Calculated properties

rhombohedral TiZr3Se8 (space group R-3m, #166) by r2SCAN+rVV10 → electron eff. mass (ab plane) 0.49 m_0, electron mass parallel to the c-axis 1.5 m_0
monoclinic Ag3GeF9 (space group C2/c, #15) by r²SCAN → electron mass 2° off the c-axis 3.5 m_0, electron effective mass along the b axis 11 m_0, m_e* at 2° from the (100) plane normal 38 m_0
Pb2CdUO8 (space group Cmmm) by r²SCAN → electron mass parallel to the c-axis 0.78 m_0, electron effective mass along a 3.0 m_0, electron effective mass along the b axis 5.1 m_0
monoclinic C6H8O2 (space group C2/m, #12) by r2SCAN+rVV10 → electron effective mass along the b axis 0.67 m_0, electron mass 3° off the c-axis 1.4 m_0, m_e* at 3° from the (100) plane normal 1.7 m_0
hexagonal Bi2NaKRb4 (space group P-6m2, #187) by r2SCAN+rVV10 → electron eff. mass (ab plane) 0.11 m_0, electron mass parallel to the c-axis 0.12 m_0
UBr2Cl (space group Cmcm) by r2SCAN+rVV10 → electron effective mass along a 0.29 m_0, electron effective mass along the b axis 1.3 m_0, electron mass parallel to the c-axis 1.9 m_0
hexagonal Cs2Ge4O9 (space group P6_3/m, #176) by r²SCAN → electron eff. mass (ab plane) 0.43 m_0, electron mass parallel to the c-axis 0.32 m_0
β-SbBr3 by r2SCAN+rVV10 → electron effective mass along the b axis 0.64 m_0, electron mass parallel to the c-axis 1.2 m_0, electron effective mass along a 1.8 m_0
Ca2AgCuF8 (space group P-1) by r²SCAN → effective electron mass m*_e (∥ [1−10]) 6.5 m_0
Ce2TeS2 (space group P-3m1) by r2SCAN+rVV10 → electron eff. mass (ab plane) 4.8 m_0
kappa-Ga2O3 (space group Pna2_1, #33) by r²SCAN → electron effective mass along a 0.26 m_0, electron effective mass along the b axis 0.26 m_0, electron mass parallel to the c-axis 0.27 m_0 [experimental value: Ga2O3 (β, C2/m): electron mass 0.28 m_e (isotropic average, n-type, optical Hall effect)]
rhombohedral Pu3PaK3Se8 (space group R-3m, #166) by r2SCAN+rVV10 → electron eff. mass (ab plane) 30 m_0
M-fergusonite TaDyO4 by r²SCAN → electron mass 5° off the c-axis 1.1 m_0, m_e* at 5° from the (100) plane normal 1.8 m_0, electron effective mass along the b axis 2.1 m_0
PbAc2MgO6 (space group P21/c) by r²SCAN → electron effective mass along the b axis 0.47 m_0, effective mass of electrons at an angle of 4° to the normal of the ab plane 0.59 m_0, electron effective mass along a direction 4° from [100] 0.62 m_0
orthorhombic AgYCaTeSe2 (space group Cmcm, #63) by r2SCAN+rVV10 → electron effective mass along a 0.36 m_0, electron mass parallel to the c-axis 1.4 m_0, electron effective mass along the b axis 2.6 m_0
monoclinic ULi5Se5 (space group C2/m, #12) by r²SCAN → electron effective mass along the b axis 2.2 m_0, electron effective mass at 17° from [101] 6.2 m_0, electron effective mass at 11° from [10−1] 21 m_0